Calculated properties

Crystal; Space group; System; Theory; D(E) averaged from about 0.4 eV below to about 0.4 eV above E_F [states/eV per atom]
FeB-type titanium monosilicide; Pnma, no. 62; neutral Ti interstitial (Ti_{i}), 32-atom cell; PBE; 0.526
SnReS4; P-6m2, no. 187; -; LDA; 0.353